Computed values

1. amorphous SiO$_{2}$ (4.1 F nm⁻²), etch step (*O)SiF3 + Cl(g) → *O• + SiClF3(g) (Cl• breaking the last Si-O back bond, from the Si side; once the site has reacted with 2 HF), four-coordinate silicon site, initial bond distances 1.56, 1.57 and 1.57 Å to fluorine and 1.60 Å to oxygen, 1.45 nm² cell: HSE06-D3(BJ)//r2SCAN+rVV10 with a CCSD(T) cluster correction (remark: this method missed its lab check on barriers; one patch of a glass that a learned potential made; one site of one small amorphous model; semilocal DFT tends to lower or remove radicals' barriers; the surface is metastable, as it has a lower form) activation barrier (from the adsorbed state) 1.93 eV, reverse barrier (from the adsorbed products) 0.45 eV, overall barrier (largest rise from any state to a later one, desorption included) 2.00 eV